Calculated properties

At the HSE06 level, the praseodymium yttrium sulfide PrY3S6 (P21/m) (remark: 4f levels left out) shows a calculated smallest valence-to-conduction band separation at the same k-point of 1.85 eV.
According to HSE06, the cesium manganese neptunium sulfide CsMnNpS3 (P21/m) has a calculated smallest valence-to-conduction band separation at the same k-point of 1.81 eV.
At the r2SCAN+rVV10 level, C22H28MnN6O10S2 (P-1) shows a calculated smallest valence-to-conduction band separation at the same k-point of 1.06 eV.
At the HSE06 level, CuAuF5 (P-1) shows a calculated smallest valence-to-conduction band separation at the same k-point of 3.18 eV and a calculated E_gap with SO coupling of 3.21 eV.
According to HSE06, the thorium tantalum oxide Th2Ta6O19 (P63/mcm) has a calculated smallest valence-to-conduction band separation at the same k-point of 4.98 eV, a calculated E_gap with SO coupling of 4.75 eV and a calculated lowest direct bandgap including spin-orbit interaction of 4.88 eV.
According to HSE06, SnSb2Se5 (P1) has a calculated smallest valence-to-conduction band separation at the same k-point of 2.24 eV, a calculated E_gap with SO coupling of 1.98 eV and a calculated lowest direct bandgap including spin-orbit interaction of 2.20 eV.
At the HSE06 level, Rb2TaBr4Cl2 (C2/m) shows a calculated smallest valence-to-conduction band separation at the same k-point of 1.56 eV.
According to HSE06, LiCmOSe (P4/nmm) has a calculated smallest valence-to-conduction band separation at the same k-point of 3.38 eV and a calculated E_gap with SO coupling of 3.20 eV.
According to r2SCAN+U, La3YCu2O8 (P4mm) has a calculated smallest valence-to-conduction band separation at the same k-point of 1.03 eV.
According to HSE06, NbOCl2 (C2) has a calculated smallest valence-to-conduction band separation at the same k-point of 1.93 eV and a calculated E_gap with SO coupling of 1.85 eV.
According to HSE06, the scandium molybdenum oxide ScMoO4 (Pbcn) has a calculated smallest valence-to-conduction band separation at the same k-point of 1.53 eV.
At the HSE06 level, the lithium thallium magnesium bromide Li3Tl3MgBr8 (R-3m) shows a calculated smallest valence-to-conduction band separation at the same k-point of 3.47 eV, a calculated E_gap with SO coupling of 2.49 eV and a calculated lowest direct bandgap including spin-orbit interaction of 3.25 eV.